Calculated properties

r2SCAN+rVV10 gives SiH$_4$ on clean amorphous Al$_2$O$_3$ (coverage 0.90 per nm², reacted: split into SiH3 (on O) and H (on Al), 1 Si-H bond opened) (remark: not checked against measurements; one small patch, and a learned potential made the glass; other products may be lower) an adsorption energy of the reacted state relative to the gas-phase molecule (negative if exothermic) of -1.44 eV.

r2SCAN+rVV10 predicts that atomic O adsorbed on diamond(100)-(2×1), with one H on each dimer atom (coverage 0.99 per nm², reacted: OH (with H from the surface, on C)) (remark: not checked against measurements) has an adsorption energy of the reacted state relative to the gas-phase molecule (negative if exothermic) of -4.53 eV and a reactive adsorption energy (against half a free O2 molecule) of -1.70 eV.

r2SCAN+rVV10 predicts that SiMe3(NHSiMe3) adsorbed on bare Rh(111) (coverage 1.01 per nm², reacted: split into Si2C4H13N (on Rh) and 2 × CH3 (on Rh), 2 Si-C bonds opened) (remark: this method missed its lab check; other products may be lower) has an adsorption energy of the reacted state relative to the gas-phase molecule (negative if exothermic) of -1.96 eV.

ωB97M-V//r2SCAN+rVV10 gives adsorbed XeF$_2$ on clean AlN(10-10) (coverage 1.08 per nm², reacted: split into Xe (on Al) and 2 × F (on Al), 2 Xe-F bonds opened) (remark: not checked against measurements) an adsorption energy of the reacted state relative to the gas-phase molecule (negative if exothermic) of -7.07 eV.